Formula, Symmetry, Functional, Remark, ΔH_mix relative to Ti2SiGe (Pmmm) and Hf2SiGe (Pmmm) [meV atom⁻¹]
ordered Hf0.25Ti0.75Si0.5Ge0.5, Fmmm, DFT-PBEsol, doubtful: the cell and its end members may not have kept one structure, 17.77